Calculated properties

formula, space group, method, total magnetic moment per atom [μB/atom]
Cr1 F6 Rb3, Fm-3m, r2SCAN+U, 0.30
Cl6 K2 Rb1 Ti1, P1, r2SCAN+U+rVV10, 0.10
Rb3CeP2Se8, P21/c, r2SCAN+rVV10, 0.00
Cs2 Pd1 Rh2 S4, Fmmm, r2SCAN+rVV10, 0.00
WFe4Rh, F-43m, r2SCAN, 1.53
La1 Y8, Fmm2, r2SCAN, 0.23
Cu1 Ni12 Sb3, P4/mmm, r2SCAN, 0.08
Cs3 O3 Ru1, Cmcm, r2SCAN+rVV10, 0.00